First-principles data

Formula & Symmetry & Case & Method & Remark & Result \\
\hline
slab model of the orthorhombic Pca21 Hf₀.₅Zr₀.₅O₂ (011) surface (free-standing, 8 cation layers) & - & polar axis c, Hf and Zr in alternate planes, at -1.5% biaxial strain, bare & one-shot HSE06 on r²SCAN+rVV10 orbitals and geometries & not checked against measurements & energy of the equally strained crystal that it was cut from relative to the bulk monoclinic (P21/c) phase without strain 83.9 meV per cation \\
a shorted capacitor of wurtzite Al0.67Sc0.33N (0001) between Mo(110) electrodes & - & 8 cation planes thick, ordered alloy with zigzag chains of the rarer cation, at -1% biaxial strain, bcc Mo strained to fit the film, abrupt single-domain model, planes counted from the interface that the polarization points away from & r²SCAN+rVV10 & not checked against measurements; the electrode is strained by up to 5.3% & mean cation Bader charge in cation plane 7 2.22 e; mean cation Bader charge in cation plane 8 2.00 e \\
a-InGaO (In:Ga = 2:1) & - & In atom (with a share of the trapped electrons; neighbours O at 2.05, 2.25 and 2.35 Å; H at 2.23 Å; nearest metal In at 2.91 Å; 1.71 Å from the defect) at an O vacancy with one H 2.6 Å away (charge -1; as H on metal; the missing O was bonded to 3 In and 1 Ga; the metals nearest to the vacant site are In at 1.7 Å, Ga at 2.2 Å, In at 2.2 Å, Ga at 2.5 Å and Ga at 3.5 Å) & r²SCAN ΔSCF & not checked against measurements; a learned potential made the glass; metals trap two of the electrons, and in HSE06 such forms are almost never as stable as charge +1; without the cell's charged background, about 0.2 eV higher per unit of positive charge & core-level In 3d binding-energy shift (relative to its element's mean in the defect-free film) -0.12 eV \\
zinc-blende CdTe & F-43m & Zr on Cd's site & hybrid DFT (HSE06) & - & distance from the Zr atom to its nearest neighbour, Te (charge +2) 2.75 Å; displacement of the Zr atom from the lattice site (charge +2) 0.08 Å; distance from the Zr atom to its nearest neighbour, Te (charge +1) 2.82 Å; displacement of the Zr atom from the lattice site (charge +1) 0.09 Å; distance from the Zr atom to its nearest neighbour, Te (charge 0) 2.84 Å; displacement of the Zr atom from the lattice site (charge 0) 0.05 Å \\
fluorinated (010) surface of β-Ga₂O₃, with terminal and bridging F at 2.9 and 8.7 nm⁻² respectively & - & etch step *GaF3 + *O + HF(g) + H2O(g) → *GaF3-F + *O-H + H2O(g) (HF splitting its H-F bond over GaF3 and O, with H2O as the proton's relay), 1.37 nm² cell & r²SCAN+rVV10 & the saddle covers only a later part of the step; the surface is metastable, as it has a lower form & change in the cell's outward dipole (at the transition state, from the surface before the step) 0.02 e Å \\
a-InGaO (In:Ga = 1:1) & - & Ga atom (bonded to 5 O at 1.86 to 2.12 Å), defect-free, quenched sample 5 & r²SCAN with semicore states & such values missed their lab check; a learned potential made the glass & quadrupole coupling C_Q of ⁷¹Ga -18.5 MHz \\
isolated F atom on unsupported graphene containing an SW(55-77) defect & - & - & rev-vdW-DF2 on r²SCAN+rVV10 geometries & r2SCAN+rVV10 missed the one such barrier measured; bonds of the sheet break open; partly strain, at r2SCAN+rVV10's lattice constant & energy relative to the free atom (at the transition state for passing through) 2.84 eV; energy relative to ½ F2 (at the transition state for passing through) 4.01 eV; energy relative to an adatom on the pristine sheet (at the transition state for passing through) 4.73 eV \\
a-Ga-Zn-O (Ga:Zn = 2:1) containing an O_i defect & - & at a site where it rests at charge 0 as a peroxide ion, with O bonded to Ga at 1.96 Å, Zn at 2.02 Å, and O bonded to Zn at 1.98 Å, Ga at 1.98 Å, Fermi level at the conduction band minimum, against ½O2 & HSE06 (relaxed in HSE06) & a learned potential made the glass; not checked against measurements, and a related check on crystals missed; one site in one model & formation energy (charge 0) 1.13 eV \\
rutile SnO₂, clean (110) surface & - & ordered monolayer of the alcohol C4H10O (R-OH → RO* + H*, R = butyl, H* on a surface anion), 2.33 molecules per nm², 1 per cell & optB88-vdW on rev-vdW-DF2 geometries & this kind of calculation missed its lab check; sensitive to the slab's thickness; such changes were mostly too negative & change in work function on coating (the step in the vacuum level, with no band bending) -1.25 eV \\
clean p(2×2)-reconstructed Si₀.₅Ge₀.₅(100) surface with asymmetric dimers & - & Cl atom (bonded to Si; Cl-Si 2.11 Å; one of 4 alike) of intact adsorbed Si2Cl6, coverage 0.82 per nm² & PBEsol ΔSCF on r²SCAN+rVV10 geometries & its lab check passed, but had no case like this; one random arrangement of the alloy; at best metastable, as a reacted form is lower & core-level Cl 2p3/2 binding energy (from the vacuum level of the adsorbate-free surface, calibrated to one measured line) 203.94 eV \\
tetragonal iridium oxide (IrO₂) & P4₂/mnm & Fe incorporated on the Ir sublattice (FeIr), rich limits set by the pure elements or spontaneous vacancies, ignoring other compounds & optB86b-vdW on r²SCAN geometries & not checked against measurements & solution energy (Ir-rich, Fe from bulk Fe) -1.10 eV; solution energy (O-rich, Fe from bulk Fe) -3.94 eV \\
gas-phase ligand exchange Ni(acac)2 + AlH(CH3)2 → NiH(acac) + Al(acac)(CH3)2 & - & acac: acetylacetonate & transition-state theory with Eckart tunneling on ωB97M-V//ωB97X-D3(BJ) & not checked against measurements; in ωB97M-V at 300 °C it's limited by collisions, so only an upper bound; a ground state's spin is unsure; overstated, as the saddle lies below the reactants; a second search found a slower path, over a saddle & log10 of the rate constant in cm³ molecule⁻¹ s⁻¹ (100 °C, high-pressure limit) -9.5; log10 of the rate constant in cm³ molecule⁻¹ s⁻¹ (200 °C, high-pressure limit) -9.4; log10 of the rate constant in cm³ molecule⁻¹ s⁻¹ (300 °C, high-pressure limit) -9.4; log10 of the rate constant in cm³ molecule⁻¹ s⁻¹ (400 °C, high-pressure limit) -9.4 \\